vdW-DF2 run on Hf5Bi2N3 (space group R-3m) finished: enthalpy of formation = -0.8 eV/atom